DFT results

## Mn3VI8 in #166
r2SCAN+U+rVV10 results
splitting between the top valence band and the next same-spin band: 0.00 eV

## Cs3Pa2UAs6 in #12
r2SCAN+rVV10 results
splitting between the top valence band and the next same-spin band: 0.04 eV

## Dy2VO5 in #14
r2SCAN+U results
splitting between the top valence band and the next same-spin band: 0.00 eV

## K3Cu2Cl9 in P-3m1
r2SCAN meta-GGA results
splitting between the top valence band and the next same-spin band: 0.00 eV

## Rb2LiPuF6 in Fm-3m
r2SCAN meta-GGA results
splitting between the top valence band and the next same-spin band: 0.18 eV

## C12H8MnN2Se3Sn in #2
r2SCAN+rVV10 results
splitting between the top valence band and the next same-spin band: 0.56 eV

## C12H28Cl2CuN4O2 in #2
r2SCAN+rVV10 results
splitting between the top valence band and the next same-spin band: 0.15 eV

## Nd2OsO5 in #87
r2SCAN meta-GGA results
splitting between the top valence band and the next same-spin band: 0.87 eV

## AgInF5 in #71
r2SCAN meta-GGA results
splitting between the top valence band and the next same-spin band: 0.01 eV

## MnHBr4 in #2
r2SCAN+U+rVV10 results
splitting between the top valence band and the next same-spin band: 0.09 eV

## Rb2RuTe3O12 in #166
r2SCAN meta-GGA results
splitting between the top valence band and the next same-spin band: 0.53 eV

## Zn2(O2)F4 in C2/m
r2SCAN+rVV10 results
splitting between the top valence band and the next same-spin band: 0.00 eV

## FrGdCdTe3 in Cmcm
r2SCAN+rVV10 results
splitting between the top valence band and the next same-spin band: 0.02 eV

## Na3FeS3 in P21/c
r2SCAN meta-GGA results
splitting between the top valence band and the next same-spin band: 0.00 eV

## CsK2CoO2 in I4/mmm
r2SCAN meta-GGA results
splitting between the top valence band and the next same-spin band: 0.00 eV

## CsCeCr2O8 in #12
r2SCAN+U results
splitting between the top valence band and the next same-spin band: 2.83 eV
magnitude of the VBM offset between spin channels: 2.82 eV

## RbAgOsBr6 in #5
r2SCAN+rVV10 results
splitting between the top valence band and the next same-spin band: 0.00 eV

## RbCaNpBr6 in P-31c
r2SCAN+rVV10 results
splitting between the top valence band and the next same-spin band: 0.00 eV
magnitude of the VBM offset between spin channels: 2.17 eV

## Ba4PuCl10 in #87
r2SCAN+rVV10 results
splitting between the top valence band and the next same-spin band: 0.00 eV

## Ba2TcO4 in #139
r2SCAN meta-GGA results
splitting between the top valence band and the next same-spin band: 0.25 eV

## NaNiCo3O8 in #12
r2SCAN+U results
splitting between the top valence band and the next same-spin band: 0.01 eV

## Ir(SO4)2 in #12
r2SCAN+rVV10 results
splitting between the top valence band and the next same-spin band: 0.61 eV

## BaAg(CO3)2 in #15
r2SCAN meta-GGA results
splitting between the top valence band and the next same-spin band: 0.00 eV

## Rb2Ag2PuTe4 in #12
r2SCAN+rVV10 results
splitting between the top valence band and the next same-spin band: 0.13 eV